Computed values

r2SCAN+rVV10 predicts that C14H15FN2O2S in No. 2 has a NN H–N separation of 1.02 Å, a NN C–H separation of 1.08 Å, a NN C–O separation of 1.22 Å, a NN C–N separation of 1.33 Å, a NN C–F separation of 1.35 Å and a first-neighbor distance r(C–C) of 1.36 Å. r2SCAN meta-GGA predicts that the lithium strontium ruthenium fluoride LiSrRuF6 in No. 149 has a NN Ru–F separation of 2.00 Å, a NN Li–F separation of 2.04 Å and a NN Sr–F separation of 2.42 Å. r2SCAN meta-GGA predicts that the sodium silver chloride Na6AgCl8 in No. 225 has a formation enthalpy of -1.77 eV atom⁻¹. r2SCAN+rVV10 predicts that RaLuCuSe3 in Cmcm has a 5d orbital population per Lu atom (occupied states) of 2.0, a 4f orbital population per Lu atom (occupied states) of 14, a normalized first moment of the occupied Lu 4f projected density of states about the VBM of -4.93 eV, a 3d orbital population per Cu atom (occupied states) of 9.8, a normalized first moment of the occupied Cu 3d projected density of states about the VBM of -1.89 eV and a 4p orbital population per Se atom (occupied states) of 5.0. r2SCAN meta-GGA predicts that the scandium zirconium selenide Sc2ZrSe in No. 63 has a ħω_p (intraband, unscreened) of 3.21 eV, an unscreened plasma energy (minimum over polarisation directions) of 1.65 eV, a first (lowest) plasmon energy of 6.64 eV, a solar-weighted absorptance of an optically thick sample of 49 %, a visible light transmission (VLT) through a 10 nm film of 26 % and a width of the photon-energy range with hyperbolic dispersion of 0.00 eV. HSE06 hybrid DFT gives Zr2ON2 in P1 a calculated E_gap of 2.76 eV. r2SCAN+rVV10 gives the gold indium tin selenide AuInSnSe3 in No. 63 an energy separation between the two highest valence bands of 0.39 eV. r2SCAN+rVV10 gives the potassium tin chloride KSnCl3 in No. 161 an electric field gradient V_zz at K of 1.18 ×10²¹ V/m², an asymmetry parameter of the electric field gradient at K of 0.00, a modulus of the potassium nuclear quadrupole coupling e²Qq/h of 1.72 MHz, a frequency of the uppermost K NQR line of 0.861 MHz, an electric field gradient V_zz at Sn of -12.7 ×10²¹ V/m² and an asymmetry parameter of the electric field gradient at Sn of 0.00. r2SCAN meta-GGA predicts that intermetallic ZrAuZnSn in No. 47 has a 4d orbital population per Zr atom (occupied states) of 3.5, a band center ε_4d − E_F of occupied Zr states of -2.29 eV, a 5d orbital population per Au atom (occupied states) of 9.6, a band center ε_5d − E_F of occupied Au states of -5.00 eV, a 3d orbital population per Zn atom (occupied states) of 10 and a band center ε_3d − E_F of occupied Zn states of -7.55 eV. r2SCAN meta-GGA gives the molybdenum manganese silicide Mo2Mn3Si in No. 166 a d ln M/d ln V of 2.13 and a B of 170 GPa. r2SCAN meta-GGA predicts that Ba3Sb2O8 in No. 166 has a bandgap pressure coefficient α_P of 24.6 meV/GPa, a calculated change in band gap per unit volumetric strain of -1.71 eV, a calculated V(∂E_g^dir/∂V) of -1.71 eV and a B of 69.7 GPa. r2SCAN meta-GGA predicts that intermetallic YAg2Au4Al in No. 166 has a 3p orbital population per Al atom (occupied states) of 2.5 and a band center ε_3p − E_F of occupied Al states of -4.16 eV. r2SCAN meta-GGA gives the calcium lanthanum oxide Ca3La4O9 in No. 146 a CBM effective mass of 0.76 m₀. r2SCAN meta-GGA predicts that the lanthanum platinum germanide La3Pt3Ge in No. 12 has a N_5d(E_F) of La in states/(eV·La atom) of 0.83, a N_4f(E_F) of La in states/(eV·La atom) of 0.10, a N_5d(E_F) of Pt in states/(eV·Pt atom) of 0.21, a N_4s(E_F) of Ge in states/(eV·Ge atom) of 0.057 and a N_4p(E_F) of Ge in states/(eV·Ge atom) of 0.77. r2SCAN+rVV10 predicts that CsTiSeS2 in No. 2 has a CBM effective mass of 1.90 m₀. r2SCAN meta-GGA predicts that the niobium chromium boride NbCrB4 in No. 191 has a ħω_p (intraband, unscreened) of 3.85 eV, an unscreened plasma energy (minimum over polarisation directions) of 3.51 eV, a plasmonic quality factor −ε_1/ε_2 at 633 nm of 0.31, a solar-weighted absorptance of an optically thick sample of 40 %, a visible light transmission (VLT) through a 10 nm film of 24 % and an average imaginary part of the interband relative permittivity (800–2500 nm) of 48. r2SCAN+rVV10 gives C16H14CdN2O6 in C2/c a hole effective mass m_h* at 5° from the (001) normal of 1.4 m₀, a hole effective mass along [010] of 2.5 m₀ and a hole eff. mass (5° from a) of 4.5 m₀. r2SCAN meta-GGA predicts that intermetallic Sc3IrIn3Sn2 in No. 189 has a B_0 of 82 GPa. r2SCAN meta-GGA gives intermetallic Pd3PtIn4 in No. 146 an ε_2 at 0.5 eV excluding the intraband (Drude) term of 60, an ε_2 at 0.75 eV excluding the intraband (Drude) term of 38, an ε_2 at 1 eV excluding the intraband (Drude) term of 26, an ε_2 at 1.25 eV excluding the intraband (Drude) term of 36, an ε_2 at 1.5 eV excluding the intraband (Drude) term of 26 and an ε_2 at 2 eV excluding the intraband (Drude) term of 22. r2SCAN meta-GGA gives intermetallic Ca2IrGa2 in No. 15 a 5d orbital population per Ir atom (occupied states) of 8.3, a band center ε_5d − E_F of occupied Ir states of -2.37 eV, a 4s orbital population per Ga atom (occupied states) of 1.4, a band center ε_4s − E_F of occupied Ga states of -6.41 eV, a 4p orbital population per Ga atom (occupied states) of 2.6 and a band center ε_4p − E_F of occupied Ga states of -2.49 eV. HSE06 hybrid DFT predicts that K3Fe(CN)6 in No. 14 has a calculated E_gap of 3.20 eV. r2SCAN+rVV10 predicts that LaCuSb2 in P4/nmm has an ε_2 at 3 eV excluding the intraband (Drude) term of 18 and an ε_2 at 5 eV excluding the intraband (Drude) term of 8.2. r2SCAN meta-GGA predicts that ZrTa5Nb6 in Immm has an average volume per atom of 18.4 Å³/atom. r2SCAN meta-GGA predicts that intermetallic SrMgPt2Sn in No. 119 has a reflectance trough wavelength of 480 nm and a minimum reflectance of the dip of 39 %. r2SCAN+U predicts that the nickel titanium fluoride NiTiF6 in No. 148 has an elastic shear modulus of 33.6 GPa, a tensile modulus of 68.2 GPa, a Poisson's ratio ν of 0.01, a density of 3.63 g/cc, a B of 18.4 GPa and a Ranganathan–Ostoja-Starzewski anisotropy index of 3.4. r2SCAN meta-GGA predicts that the calcium copper silver germanide CaCuAgGe2 in No. 119 has a 3d orbital population per Cu atom (occupied states) of 9.8, a band center ε_3d − E_F of occupied Cu states of -3.00 eV, a 4d orbital population per Ag atom (occupied states) of 9.8, a band center ε_4d − E_F of occupied Ag states of -5.47 eV, a 4s orbital population per Ge atom (occupied states) of 1.5 and a band center ε_4s − E_F of occupied Ge states of -8.82 eV. r2SCAN+rVV10 predicts that Sr2IrN in I-42d has a calculated E_gap of 0.00 eV. r2SCAN meta-GGA gives Ag3Zn7Ga2 in P2/m a ħω_p (intraband, unscreened) of 6.57 eV, an unscreened plasma energy (minimum over polarisation directions) of 6.21 eV, a first (lowest) plasmon energy of 11.52 eV, a plasmonic quality factor −ε_1/ε_2 at 633 nm of 1.2, a solar-weighted absorptance of an optically thick sample of 19 % and a visible light transmission (VLT) through a 10 nm film of 14 %. r2SCAN meta-GGA gives intermetallic Mg3Pd in No. 185 a ħω_p (intraband, unscreened) of 5.43 eV, an unscreened plasma energy (minimum over polarisation directions) of 5.34 eV, a plasmonic quality factor −ε_1/ε_2 at 633 nm of 1.2, a solar-weighted absorptance of an optically thick sample of 21 %, a visible light transmission (VLT) through a 10 nm film of 34 % and an average imaginary part of the interband relative permittivity (800–2500 nm) of 33. r2SCAN meta-GGA gives intermetallic Y3Cu2Ga in No. 164 an ε_2 at 3 eV excluding the intraband (Drude) term of 12 and an ε_2 at 5 eV excluding the intraband (Drude) term of 7.7. r2SCAN meta-GGA predicts that intermetallic ScMg2Ru in No. 71 has a formation enthalpy of -0.20 eV atom⁻¹. r2SCAN shifted to the HSE06 gap predicts that PbFCl-type LaSeF has an ordinary index n_o at 589 nm (E ⊥ c) of 2.67 and a refractive index n in the crystallographic c direction at λ = 589 nm of 2.44.